HISS predicts that CoPd5HfGe4 (Amm2) (remark: doubtful: the cell and its end members may not have kept one structure) has a ΔE_mix vs. P-6m2 Co6HfGe4 and P-6m2 Pd6HfGe4 of 31.33 meV/atom.